First-principles data

| Crystal | Method | Remark | Result |
|---|---|---|---|
| ZnTe/MgSe0.3125Te0.6875 on MgSe0.3125Te0.6875(001) | HSE06 + spin-orbit coupling | - | conduction band offset of the second layer with respect to the first layer 0.188 eV; valence band offset of the first layer with respect to the second layer 0.889 eV; calculated energy gap of the first layer 1.73 eV; calculated energy gap of the second layer 2.81 eV |
| junction between Sr₀.₅Ca₀.₅TiO₃ and Ba₀.₅Pb₀.₅Zr₀.₂₅Ti₀.₇₅O₃ on a (001) SrTiO₃ substrate | a dielectric-dependent hybrid + spin-orbit coupling | this method failed a lab check: barrier for electrons | conduction band offset of the second layer with respect to the first layer -0.310 eV |
| junction between PbZrO₃ and BiScO₃ on a (001) BiScO₃ substrate | a dielectric-dependent hybrid + spin-orbit coupling | this method failed a lab check: barrier for electrons | conduction band offset of the second layer with respect to the first layer 0.117 eV |
| Al0.75Ga0.25As/Al0.25Ga0.75As on GaAs(001) | HSE06 + spin-orbit coupling | - | conduction band offset of the second layer with respect to the first layer -0.0474 eV; valence band offset of the first layer with respect to the second layer -0.290 eV; calculated energy gap of the first layer 1.96 eV; calculated energy gap of the second layer 1.62 eV |
| junction between Ba₀.₅Sr₀.₅TiO₃ and AgTa₀.₅Nb₀.₅O₃ on a (001) KTaO₃ substrate | a dielectric-dependent hybrid + spin-orbit coupling | this method failed a lab check: barrier for electrons | conduction band offset of the second layer with respect to the first layer -0.161 eV |
| junction between Al₀.₂₅Ga₀.₇₅As₀.₆₈₇₅Sb₀.₃₁₂₅ and Al₀.₈₁₂₅Ga₀.₁₈₇₅As₀.₆₈₇₅Sb₀.₃₁₂₅ on a (001) AlAs₀.₆₈₇₅Sb₀.₃₁₂₅ substrate | HSE06 + spin-orbit coupling | - | conduction band offset of the second layer with respect to the first layer 0.222 eV; valence band offset of the first layer with respect to the second layer 0.264 eV; calculated energy gap of the first layer 1.11 eV; calculated energy gap of the second layer 1.60 eV |
| junction between Al₀.₄₃₇₅Ga₀.₅₆₂₅Sb and ZnSe₀.₁₂₅Te₀.₈₇₅ on a (110) GaSb substrate | HSE06 + spin-orbit coupling | this method failed a lab check: barrier for electrons | conduction band offset of the second layer with respect to the first layer -0.0363 eV |
| junction between In₀.₁₈₇₅Al₀.₀₆₂₅Ga₀.₇₅As and GaAs₀.₅₆₂₅Sb₀.₄₃₇₅ on a (001) GaAs substrate | HSE06 + spin-orbit coupling | - | conduction band offset of the second layer with respect to the first layer 0.283 eV; valence band offset of the first layer with respect to the second layer -0.539 eV; calculated energy gap of the first layer 1.12 eV; calculated energy gap of the second layer 0.866 eV |